Simulation summary

AM05 run on TiVPd4 (space group C2/m) (remark: doubtful: it includes the strain energy of another functional's geometry) finished: energy of mixing from VPd2 and TiPd2 in the Immm structure = 7.898 meV/atom